First-principles data

With DFT (r2SCAN), we obtain for RbNaCoH5 [No. 47] a cell volume per atom of 13 Å3/atom.
Calculations on MgRhH2 [No. 123] with r²SCAN+rVV10 yield a cell volume per atom of 9 Å3/atom.